Calculated properties

Compound & Symmetry & Method & Cell volume per atom [Å³/atom] \\
\hline
LiPSO6 & P1 & DFT-r2SCAN & 12.8 \\